DFT results

Sc₃SiC (Pm-3m)
functional: MACE-MPA-0 (machine-learned potential)
remark: without LO-TO splitting
highest zone-center phonon: 429 cm⁻¹